At the PW6B95-D3(BJ)//ωB97X-D3(BJ) level, the homogeneous gas reaction in which BCl$_{2}$CH$_{2}$CH$_{3}$ and Zn(C$_{2}$H$_{5}$)$_{2}$ swap ligands to yield BCl(CH$_{2}$CH$_{3}$)$_{2}$ and Zn(C$_{2}$H$_{5}$)Cl (remark: not checked against measurements) shows an enthalpy of activation at 298 K (singlet pathway, from separated reactants) of 3.8 kJ mol⁻¹.
At the DFT (r2SCAN) level, Pd-segregated Ru(0001)/α-quartz SiO$_{2}$(0001) coincidence interface, O-terminated (1 solute per 0.82 nm², 13:4 surface unit cell match, twist angle 13.9°, SiO$_{2}$ strain -0.9% and -0.9%) (remark: this method missed its lab check; an idealized interface, with no sites tried inside the SiO2; the fracture surfaces are metastable; the bare oxygen-rich face may have a lower form) shows a solute-induced change in the work of separation per solute atom in the Rice-Wang model, solute on the Ru side after fracture (negative = embrittling) of -0.13 eV and a W$_{sep}$(segregated) − W$_{sep}$(clean), solute on the Ru free surface of -0.03 J m-2.
According to r²SCAN+rVV10, the reaction Si-CH3 + HBr → Si-Br + CH4 of one molecule with one Si-CH3 bond in a-SiC:H with 42 at.% H (modeled as Si$_{40}$C$_{44}$H$_{60}$) (typical site, 1.89 Å Si–C bond between the attacked Si (bonded to 4 C) and the leaving C (bonded to 3 H and 1 Si, at 111°, 111° and 112° to the bond), product side) (remark: the glass is a bond-switching model) has a Si···Br separation of the attacked centre and the guest molecule's Br of 2.28 Å.
According to HSE06-D3(BJ)//r²SCAN+rVV10, the etch step (*C)3CH + Cl(g) → (*C)3C• + HCl(g) (Cl• taking H) on diamond(111):H, one H on each outermost C (periodic surface cell, 0.88 nm² in area) (remark: not checked against measurements; without the halogen atom's spin-orbit coupling) has an energy of reaction between the separated reactants and the separated products of -0.10 eV.
According to PBEsol ΔSCF on r²SCAN+rVV10 geometries, a C atom (in C12H10Co2O6; bonded to O, C and 2 Co) of reacted dicobalt hexacarbonyl tert-butylacetylene (rearranged) on monoclinic ZrO$_{2}$($\bar{1}$11) hydroxylated to 4.5 bridged OH groups/nm² (surface coverage 0.75 nm⁻²) (remark: not checked against measurements; other products may be lower) has a core-level C 1s binding-energy shift (relative to C bonded to O and Co in gaseous CCTBA, a mean over 6 such atoms) of -1.97 eV.
According to binary-encounter-Bethe (BEB) theory on G0W0 levels//ωB97X-D3(BJ), gaseous SnMe(OH)3 (name: trihydroxo(methyl)tin) (remark: not checked against measurements) has an electron energy at the ionization cross section maximum of 82 eV.
At the PBE0-D3(BJ) on r²SCAN+rVV10 geometries level, the reaction Ta-O + HBr → Ta-Br + H-O of one molecule with one Ta-O bond in Ta$_{2}$O$_{5}$ glass (single typical site: bond length 1.9 Å, Ta under attack with 6 O neighbors, departing O with 3 Ta neighbors and angles to the bond of 125° and 140°) (remark: a learned potential made the glass; the molecule splits at another bond first; the attacked bond doesn't fully break) shows a calculated HOMO–LUMO gap of the product cell at Γ of 5.09 eV.
According to DFT (r2SCAN), Er on In's site in wurtzite InN (P63mc) has a Bader charge of the Er atom in charge state 0 of 1.94 e.
According to DFT (r2SCAN), vacancy-mediated Hf diffusion in RuSi (Pm$\bar{3}$m, #221) (substitutional on the Si site, paired with V_Si) (remark: this method missed its lab check) has an extrinsic diffusion activation energy (fixed vacancy concentration) of 3.98 eV.
At the RPBE//r²SCAN+rVV10 level, the etch step (*NH)2(*O)Si(OH) + H2O(g) + H2O(g) → (*NH)(*O)Si(OH)2 + *NH2 + H2O(g) (H2O breaking the Si-N back bond, with a second H2O as the proton's relay) on amorphous Si2N2O with 1.7 NH2, 3.4 OH and 3.4 NH per nm² (at the Si that starts bonded to O at 1.62, O at 1.66, N at 1.70 and N at 1.73 Å, whose 1.73 Å bond breaks, 1.18 nm² cell) (remark: not checked against measurements; its edge-sharing tetrahedra may be unusually reactive; one patch of a glass that a learned potential made; one site of one small amorphous model; the surface is metastable, as it has a lower form) shows a net energy change from isolated reactants to isolated products of -0.11 eV, an energy of the adsorbed products relative to the separated reactants of -0.32 eV and a desorption energy of the gas-phase product of 0.22 eV.
According to harmonic transition-state theory on r²SCAN+rVV10//rev-vdW-DF2, the elementary step SiH$_{3}$Cl* → SiH$_{2}$Cl* + H* on TaSi$_{2}$(10$\bar{1}$2) (Si termination) with CH$_{3}$ pre-adsorbed at 7.9 per nm² (slab area 1.53 × 10⁻¹⁴ cm² per cell) (remark: the same calculation in rev-vdW-DF2 missed its lab check on clean surfaces' barriers; the surface itself rearranges; an adsorbed state may be short-lived; it may split as it lands; the layer has a lower arrangement that the search missed) has a log₁₀ of the forward rate constant k$_{f}$ (s⁻¹) at 200 °C of 12.3, a log₁₀ of the forward rate constant k$_{f}$ (s⁻¹) at 300 °C of 12.4 and a log₁₀ of the forward rate constant k$_{f}$ (s⁻¹) at 400 °C of 12.5.
According to DFT (PBEsol), CrSi2 (P6222) (C40 structure, in tension along [2-1-10], other stresses relaxed) (remark: the same calculation in r2SCAN missed its lab check) has a tensile σ$_{ideal}$ (first true-stress peak) of 32.5 GPa.
According to PW6B95-D3(BJ)//ωB97X-D3(BJ), the gas-phase protolysis MoHCp(CO)3 + CH3OH → Mo(CH3O)Cp(CO)3 + H2 (remark: the same calculation in ωB97M-V missed its lab check on transition metals' reaction enthalpies) has a heat of reaction ΔH at 298 K of 58.9 kJ mol⁻¹.
At the hybrid DFT (HSE06) level, the Ta$_\text{Sn}$-Al$_\text{Sn}$ associate in rutile SnO$_{2}$ (lowest-energy configuration for each charge state) (remark: the supercell may bias an open shell's anisotropy; not checked against measurements) shows a P$_{min}$ (q = +1, E$_{F}$ at VBM), lowest principal value of the elastic dipole tensor P$_{ij}$ (P > 0 for expansion) of -16.6 eV, a P$_{2}$ (principal elastic dipole components ordered P$_{1}$ ≤ P$_{2}$ ≤ P$_{3}$, positive = expansive), q = +1, E$_{F}$ = E$_{VBM}$ of -16.6 eV and a most positive principal value of the elastic dipole tensor for charge state +1, Fermi level pinned at the VBM (positive for an expansive defect) of -3.7 eV.
According to r²SCAN+rVV10, the etch reaction BaF2(s) + 2 pyridine(g) → BaF2(py)2(g) (py = pyridine) of bulk BaF2 (Fm-3m) has an overall reaction energy per removed atom of 2.59 eV.
At the HISS level, an O vacancy near the interface of amorphous La2O3 on amorphous HfO2 (0.5 Å into the amorphous La2O3 from interface 1, total charge 0, reaction: the O vacancy + H2 → 2 H on its cations) (remark: one path at one site in one model; the start was held apart, and is no minimum; the H2 is bound to the site; a doubtful saddle; no saddle lies above both ends; not checked against measurements) shows a forward energy barrier of 0.00 eV.
At the HSE06 on r²SCAN geometries level, an O atom (bonded to 3 In; 3.49 Å from the defect) at an O vacancy (charge +2; the missing O was bonded to 3 In; nearest metals In at 1.9 Å, In at 2.1 Å, In at 3.0 Å, In at 3.6 Å and In at 3.7 Å) in amorphous In-Zn oxide (In:Zn = 5:1) (remark: such values missed their lab check; a learned potential made the glass; includes a lasting rearrangement of the glass) shows a ¹⁷O QCC (C_Q) of 6.31 MHz.
According to transition-state theory on PBEsol with r²SCAN+rVV10's prefactor, a single Ni adatom at a close-packed step of Ir(100) (remark: the same calculation in r2SCAN+rVV10 missed its lab check on barriers; functionals disagree on its spin) has a step-edge diffusion hop rate per path along the lower side of the step at 25 °C of 0.065 s⁻¹, a step-edge diffusion hop rate per path along the lower side of the step at 100 °C of 44 s⁻¹, a step-edge diffusion hop rate per path along the lower side of the step at 250 °C of 74000 s⁻¹ and a step-edge diffusion hop rate per path along the lower side of the step at 400 °C of 4.6e+06 s⁻¹.
According to rev-vdW-DF2, Al(CH$_{3}$CH(CH$_{2}$)CH$_{3}$)2(acac) on Al/Ru-terminated RuAl(110) (acac: acetylacetonate) (remark: this method missed its lab check on binding energies) has a free energy of adsorption with harmonic vibrational contributions at 200 °C and 10 Pa of -0.85 eV, a free energy of adsorption with harmonic vibrational contributions at 300 °C and 10 Pa of -0.48 eV and a free energy of adsorption with harmonic vibrational contributions at 400 °C and 10 Pa of -0.11 eV.
At the r²SCAN+rVV10 level, single-layer α-In$_{2}$Se$_{3}$-structured In$_{2}$SeTe$_{2}$ with atomic planes Se/In/Te/In/Te from the bottom up (relaxed from polar initial positions, fourfold metal on the lower side, sixfold on the upper) (remark: not checked against measurements; rough, as the gap is nearly or fully closed; another form is lower than the polar one) shows a VBM vs. upper vacuum level (at 0.23 of Γ→M) of -5.588 eV and a CBM energy at the Γ point referenced to the top-surface vacuum level of -5.497 eV.
According to PBEsol on r²SCAN geometries, an extra Ge atom in hydrogenated amorphous silicon carbide (SiC:H) with 42% H (Fermi level at mid-gap) (remark: not checked against measurements; the glass is a bond-switching model; no lower charge was tried) has an energetically favored charge state of 0.00 e.
At the HISS level, H_i near the interfaces of HfO$_{2}$ with a SiO$_{2}$ interlayer on Si(110) (interface 1 (upper (110) face of Si, against SiO$_{2}$), 3.4 Å deep in Si, 2 bonded Si neighbours when charged +1, 1 when charged -1) (remark: one site in one model; shallow levels aren't counted; its depth differs with its charge) shows a charge state of lowest formation energy with E$_{F}$ at the silicon valence band edge of 1 e and a charge state of lowest formation energy at the Si conduction band minimum of -1 e.
According to TASK, N on O's site near the interface of amorphous Al2O3 on amorphous InGaZnO4 (6.6 Å into the amorphous InGaZnO4 from interface 2) (remark: one site in one model; shallow levels aren't counted; includes a wider rearrangement of the stack; a more oxidized form may be more stable) has a most stable defect charge state with the Fermi energy at the amorphous InGaZnO$_{4}$ valence-band edge of 5 e and a thermodynamically stable charge state for E$_{F}$ at the a-InGaZnO$_{4}$ CBM of -1 e.
According to LAK with a full core hole on r²SCAN geometries, an O atom (neighbours In at 2.17 Å (which has 5 O), In at 2.18 Å (6 O), In at 2.25 Å (6 O), In at 2.31 Å (7 O)) in In$_{2}$O$_{3}$ in the amorphous phase (melt-quench model no. 6, without defects, 1 eV smearing, energy calibration from the experimental ZnO peak position) (remark: such values missed their lab check; a learned potential made the glass) has an O K-edge XANES onset energy at σ = 0.25 Mb of 531.47 eV, a center of mass of the O K-edge XAS spectrum between 528 and 548 eV of 538.21 eV, a photon energy of the 1st of 3 absorption maxima at the oxygen K edge of 533.4 eV, a hν at the 2nd of 3 O K-edge absorption maxima of 539.1 eV and a photon energy at the 3rd of 3 O K-edge absorption maxima of 547.3 eV.
According to DD-r²SCAN, V$_\text{P}$ in zinc-blende GaP (total magnetic moment 1 μB for q = +2 and 0 μB for q = +1) (remark: one charge is never the lowest (negative U); other motions may carry the capture; from an extrapolated curve; such barriers missed their lab check, and real ones can be far lower) has a Marcus-theory energy barrier to electron capture, initial charge +2 of 1.04 eV.
At the RPBE//r²SCAN+rVV10 level, the etch step *Ga + *OH + HF(g) + H2O(g) → *Ga-F + H2O(g) + H2O(g) (HF turning OH into H2O, with H2O as the proton's relay) on GaN(0001), with OH on three in four of the top Ga atoms and H2O on the rest (1.05 nm² cell) (remark: not checked against measurements; a barrierless path may exist; a lower path may exist; other bonds change too; the polar slab has an unscreened field; the surface is metastable, as it has a lower form) shows an intrinsic barrier from the adsorbed state of 0.82 eV.
At the r²SCAN+rVV10 level, a wurtzite-phase Al$_{0.86}$B$_{0.14}$N (0001) layer between two grounded Ti (0001) contacts (8-cation-layer film, minority cations ordered in zigzag chains, hcp-Ti electrodes strained to the film lattice, monodomain) (remark: this method missed its lab check; an electrode reconstructed; an interface reacted; includes any change in the interface's bonding) shows a ferroelectric modulation of the electron barrier height (polarisation away from minus towards the electrode) of 0.00 eV and an effective screening length of the metal–ferroelectric interface of 0.000 Å.
At the r²SCAN + a Boltzmann size-effect model level, monoclinic CoGe (C2/m, #12) (monocrystalline with (001) top facet, current flow along [010], zero surface specularity) (remark: not checked against measurements; its bulk resistivity comes from a calculation that missed its lab check) shows a line resistivity at 295 K (5 nm CD, aspect ratio 1) of 10.9 μΩ·cm, a line resistivity at 295 K (10 nm CD, aspect ratio 1) of 8.49 μΩ·cm and a line resistivity at 295 K (20 nm CD, aspect ratio 1) of 7.28 μΩ·cm.
At the HSE06-D3//r²SCAN+rVV10 level, SiHCl$_{3}$ adsorbed on Si$_{0.5}$Ge$_{0.5}$(100) with OH on the Si and H on the Ge of each dimer, on alternate sides of the row (intact molecule, surface coverage 0.82 nm^-2) (remark: not checked against measurements; one random arrangement of the alloy; at best metastable, as a reacted form is lower in r2SCAN+rVV10) shows an adsorption energy (negative if bound) of -0.58 eV.
At the HISS level, the V$_\text{O}$-Si$_\text{Zn}$ associate in wurtzite ZnO (P6$_{3}$mc, #186) (total magnetic moment 1 μB for q = +3 and 0 μB for q = +2) (remark: one charge is never the lowest (negative U); the pair isn't bound at some charges; such barriers missed their lab check, and real ones can be far lower) shows a Marcus-theory energy barrier to electron capture, initial charge +3 of 0.04 eV, a hole capture barrier E$_{b}$ (classical, CCD, initial charge state q = +2) of 0.10 eV and an activation barrier for capture of a hole at charge +2, Marcus model of 0.11 eV.
At the RPBE ΔSCF on r²SCAN+rVV10 geometries level, a Ru atom (in C10H9Ru; bonded to 10 C, and to Pt of the surface) of the adsorbed product of the step RuCp2 → C10H9Ru* + H* (RuCp2 dissociates at a C-H bond of a ring) on (111) surface of platinum with 25% of its fcc hollows occupied by oxygen in a 2×2 superstructure (surface coverage 0.94 nm⁻²) (remark: its lab check passed, but had no case like this; the program warned about the relaxation's electronic state; its calibration, in a metal, may not carry over; the product may have lower forms; less sure for a transition metal in a compound) shows an E$_{B}$(Ru 3d5/2) (E$_{F}$ = 0, calibrated to one experimental line) of 280.50 eV.
According to transition-state theory with Eckart tunneling on ωB97M-V//ωB97X-D3(BJ), the gas-phase oxidative addition Ir(EtCp)(CO) + CH3CH2I → Ir(C2H5)(EtCp)I(CO) (remark: this method missed its lab check on rates; needs a change of spin, so may be far slower; overstated, as the saddle lies below the reactants; may be far slower at low pressure; a path in another spin may be far faster; strong spin-orbit coupling is left out; backside and radical paths weren't searched) has a decadic logarithm of the infinite-pressure rate coefficient in cm³ s⁻¹ molecule⁻¹ for the singlet route at 100 °C of -13.0, a decadic logarithm of the infinite-pressure rate coefficient in cm³ s⁻¹ molecule⁻¹ for the singlet route at 200 °C of -13.7, a decadic logarithm of the infinite-pressure rate coefficient in cm³ s⁻¹ molecule⁻¹ for the singlet route at 300 °C of -14.1 and a decadic logarithm of the infinite-pressure rate coefficient in cm³ s⁻¹ molecule⁻¹ for the singlet route at 400 °C of -14.4.